Computed values

Crystal  Symmetry  System  Method  Remark  Mean separation of the defect's nitrogen atom from 2 neighbouring oxygen atoms [angstrom]
monoclinic ZrO2  P21/c  N on O's site next to Sr on Zr's site, charge +3, at a 3-fold site of O, C1 symmetry  HSE06 at r²SCAN's lattice  -  1.248
HfO₂  Pca2₁  (N_O–Sr_Hf) defect complex, charge state +1, 3-fold coordinated O site, C1 symmetry  PBEsol at r²SCAN's lattice  the structure may be metastable in r2SCAN  1.462
alpha-Al₂O₃  -  (Ga_Al–N_O) defect complex, charge state +3, C1 symmetry  PBEsol at r²SCAN's lattice  -  1.485
rhombohedral perovskite AlLaO₃  -  (Mg_Al–N_O) defect complex, charge state +2, C1 symmetry  HSE06 at r²SCAN's lattice  -  1.455